## Na3TaS4 (space group I-42m), (100) surface, 6.2 Å film
r2SCAN+SOC results
remark: doubtful: it includes the strain energy of another functional's geometry
E_surf: 0.2 J/m2